First-principles data

transition-state theory with Eckart tunneling on ωB97M-V//ωB97X-D3(BJ) predicts that the gas-phase silylation AlCl3 + SiHCl3 → Al(SiCl3)Cl2 + HCl (remark: not checked against measurements) has a common logarithm of the limiting high-pressure reaction probability per collision at 100 °C of -28.8, a common logarithm of the limiting high-pressure reaction probability per collision at 200 °C of -23.8, a common logarithm of the limiting high-pressure reaction probability per collision at 300 °C of -20.5 and a common logarithm of the limiting high-pressure reaction probability per collision at 400 °C of -18.2.

transition-state theory with Eckart tunneling on ωB97M-V//ωB97X-D3(BJ) gives the gas-phase formation of InHCl2 and SiHCl3 from InCl3 and SiH2Cl2 via ligand exchange (remark: not checked against measurements) a common logarithm of the limiting high-pressure reaction probability per collision at 100 °C of -15.2, a common logarithm of the limiting high-pressure reaction probability per collision at 200 °C of -13.2, a common logarithm of the limiting high-pressure reaction probability per collision at 300 °C of -11.8 and a common logarithm of the limiting high-pressure reaction probability per collision at 400 °C of -10.9.

transition-state theory on optB88-vdW//r²SCAN+rVV10 gives the reaction N-H* + MoO2Cl2 → N-MoO2Cl* + HCl on AlN(0001) slab in which three of every four top aluminum atoms carry NH2 and the fourth carries NH3 (1.00 nm² cell, gas at 10 Pa) (remark: r2SCAN+rVV10 missed its lab check on sticking probabilities; a higher saddle may lie on the way; a lower path may exist; other bonds change too; the polar slab has an unscreened field; the saddle may be that of another motion) a log10 of the reactive sticking coefficient at 250 °C of -6.0.

transition-state theory on optB88-vdW//r²SCAN+rVV10 gives the reaction MoOCl4 → MoOCl3* + Cl* at a full inhibitor layer of (dimethylamino)trimethylsilane (bound by SiMe3(NMe2) → SiC5H14N* + ½ H2; 2.0 per nm²) on bare (110) face of molybdenum (1.54 nm² cell, gas at 10 Pa) (remark: not checked against measurements; an upper limit; the inhibitors move aside, over an unknown barrier; with estimated vibrations) a log10 of the reactive sticking coefficient at 400 °C of 0.0.

transition-state theory with Eckart tunneling on ωB97M-V//ωB97X-D3(BJ) gives the gas-phase ligand exchange TiI4 + SiH(CH3)3 → TiHI3 + SiI(CH3)3 (remark: not checked against measurements) a common logarithm of the limiting high-pressure reaction probability per collision at 100 °C of -17.6, a common logarithm of the limiting high-pressure reaction probability per collision at 200 °C of -15.0, a common logarithm of the limiting high-pressure reaction probability per collision at 300 °C of -13.3 and a common logarithm of the limiting high-pressure reaction probability per collision at 400 °C of -12.1.

transition-state theory with Eckart tunneling on ωB97M-V//ωB97X-D3(BJ) gives the gas-phase oxidative addition WCp2 + H2O → WHCp2(OH) (remark: this method missed its lab check on rates; needs a change of spin, so may be far slower; may be far slower at low pressure; strong spin-orbit coupling is left out) a log₁₀ reaction probability per collision (100 °C, singlet surface, high-pressure limit) of -9.4, a log₁₀ reaction probability per collision (200 °C, singlet surface, high-pressure limit) of -8.5, a log₁₀ reaction probability per collision (300 °C, singlet surface, high-pressure limit) of -7.9 and a log₁₀ reaction probability per collision (400 °C, singlet surface, high-pressure limit) of -7.4.

transition-state theory with Eckart tunneling on ωB97M-V//ωB97X-D3(BJ) gives the gas-phase ligand exchange Pt(acac)2 + AlCl3 → Pt(acac)Cl + Al(acac)Cl2 (acac: acetylacetonate) (remark: not checked against measurements; the pair may be trapped as a complex) a common logarithm of the limiting high-pressure reaction probability per collision at 100 °C of -7.4, a common logarithm of the limiting high-pressure reaction probability per collision at 200 °C of -7.0, a common logarithm of the limiting high-pressure reaction probability per collision at 300 °C of -6.8 and a common logarithm of the limiting high-pressure reaction probability per collision at 400 °C of -6.6.

transition-state theory with Eckart tunneling on ωB97M-V//ωB97X-D3(BJ) gives the gas-phase reaction Ru(EtCp)2 + C6H5OH → Ru(OC6H5)(EtCp) + EtCpH (second reactant: a molecular model of a phenolic hydroxyl; surface modeled: an oxidised carbon mask, or a resist; EtCpH: 1-ethylcyclopentadiene) (remark: not checked against measurements) a common logarithm of the limiting high-pressure reaction probability per collision at 100 °C of -32.1, a common logarithm of the limiting high-pressure reaction probability per collision at 200 °C of -26.6, a common logarithm of the limiting high-pressure reaction probability per collision at 300 °C of -23.1 and a common logarithm of the limiting high-pressure reaction probability per collision at 400 °C of -20.6.

transition-state theory on r²SCAN+rVV10 gives the reaction O-H* + Ru(EtCp)2 → O-Ru(EtCp)* + EtCpH (Ru(EtCp)2 = bis(ethylcyclopentadienyl)ruthenium) at a full inhibitor layer of trimethoxy(propyl)silane (bound by Si(nPr)(OMe)3 + H* → SiC5H13O2* + CH4O; 2.0 per nm²) on amorphous WO3 with an OH density of 4.1 nm⁻², as a model of native W oxide (1.46 nm² cell, gas at 10 Pa) (remark: not checked against measurements; a surface atom is drawn up, over an unknown barrier; no saddle was found; one patch of a glass that a learned potential made; the products lie above the transition state; with estimated vibrations) a log10 of the reactive sticking coefficient at 250 °C of -30.3.

transition-state theory on ωB97M-V//r²SCAN+rVV10 predicts that the reaction N-H* + Hf(NMe2)4 → N-Hf(NMe2)3* + HNMe2 (Hf(NMe2)4 = tetrakis(dimethylamido)hafnium) at a full inhibitor layer of 1,2,4-triazole (bound by triazole + NH2* → C2H2N3* + NH3; 3.4 per nm²) on amorphous Si3N4 with 4.3 NH2 and 4.3 NH per 100 Å² of surface (1.16 nm² cell, gas at 10 Pa) (remark: not checked against measurements; its edge-sharing tetrahedra may be unusually reactive; no saddle was found; one patch of a glass that a learned potential made; the products lie above the transition state; the slab has a lower form; with estimated vibrations) has a log10 of the reactive sticking coefficient at 250 °C of -8.4.

transition-state theory on r²SCAN+rVV10 predicts that the reaction MoCl5 → MoCl4* + Cl* on clean NiAl(110) (0.92 nm² cell, gas at 10 Pa) (remark: this method missed its lab check on sticking probabilities; a higher saddle may lie on the way; an upper limit; no saddle was found) has a log10 of the reactive sticking coefficient at 250 °C of 0.0.

transition-state theory with Eckart tunneling on ωB97M-V//ωB97X-D3(BJ) gives the gas-phase addition pathway from Ta((CH3)3CN)(N(CH3)2)3 + H2O to Ta((CH3)3CNH)(N(CH3)2)3(OH) (remark: not checked against measurements; may be far slower at low pressure) a common logarithm of the limiting high-pressure reaction probability per collision at 100 °C of -5.7, a common logarithm of the limiting high-pressure reaction probability per collision at 200 °C of -5.5, a common logarithm of the limiting high-pressure reaction probability per collision at 300 °C of -5.3 and a common logarithm of the limiting high-pressure reaction probability per collision at 400 °C of -5.1.